Computed values

* Fr₂GeF₆ in Fm3̄m: r²SCAN+rVV10 heat of formation -3.02 eV atom⁻¹
* NaPt in P6₃/mmc: r²SCAN+rVV10 heat of formation -0.22 eV atom⁻¹